Calculated properties

DFT (r2SCAN) predicts that the (010) surface of MgCd2STe2 [Cm] (11.0 Å film) has a surface energy of 0.33 J/m².

SG4 gives a (101) slab of Ru5 Si4 Ta1 [P4/mmm, tetragonal] (5.7 Å thin film) (remark: doubtful: it includes the strain energy of another functional's geometry) a surface energy of 3.02 J/m².